* the reaction RuCl* + H* → Ru* + HCl* on Ru(0001): r2SCAN+rVV10//rev-vdW-DF2 (remark: the same calculation in rev-vdW-DF2 missed its lab check; probably too high; only an estimate, as no saddle converged) activation barrier from the separately adsorbed reactants 2.15 eV
* reaction between adsorbed CH and one oxygen adatom giving adsorbed OH and a carbon adatom on the (110) face of molybdenum: r2SCAN+rVV10//rev-vdW-DF2 (remark: the same calculation in rev-vdW-DF2 missed its lab check) activation barrier from the separately adsorbed reactants 2.14 eV
* surface step Ir(CH₂CHCHCH₂)* + O* → Ir(CH₂CHCCH₂)* + OH* on the (111) face of iridium: r2SCAN+rVV10//rev-vdW-DF2 (remark: the same calculation in rev-vdW-DF2 missed its lab check) activation barrier from the separately adsorbed reactants 1.79 eV
* reaction Rh(cod)(Cp)* + O* → Rh(cyclo[CCH2CH2CHCHCH2CH2CH])(Cp)* + OH* on Rh(211), cod: 1,5-cyclooctadiene: RPBE//rev-vdW-DF2 activation barrier from the separately adsorbed reactants 0.90 eV
* surface step CH₂C(O)CHNCH₂O* + O* → CH₂C(O)CHNCHO* + OH* on the (111) face of copper: optB88-vdW//rev-vdW-DF2 (remark: the same calculation in rev-vdW-DF2 missed its lab check) activation barrier from the separately adsorbed reactants 0.88 eV
* the reaction TiCpCl2* + AlH(CH3)2Cl* → TiHCpCl2* + Al(CH3)2Cl* on Al-terminated Al3Ti(110): RPBE//rev-vdW-DF2 (remark: a much lower path may exist) activation barrier from the separately adsorbed reactants 1.20 eV